{"compound": "InGaZnO₄ in a low-density amorphous state at 5.53 g/cm³", "system": "In atom (bonded to 4 O and 1 H; to 5 O without the defect; 2.13 Å from the defect) at an O vacancy holding two H (charge +2; as one H on metal and a hydroxyl; the missing O was bonded to 2 In and 2 Zn; nearest metals In at 1.9 Å, In at 2.1 Å, Zn at 2.4 Å, Zn at 3.1 Å and Ga at 3.6 Å)", "method": "HSE06 on r2SCAN geometries", "remark": "such values missed their lab check, which had only other elements; a learned potential made the glass", "¹¹⁵In quadrupolar coupling constant C_Q [MHz]": -226}